Calculated properties

formula & symmetry & system & method & surface V_O formation energy [eV] \\
\hline
Sr2Pb3O8 & C2/m & element: O & DFT (r2SCAN) & 0.96 \\
Ca$_{2}$Mo$_{3}$O$_{8}$ & P-1, No. 2 & - & r2SCAN+U & 4.60 \\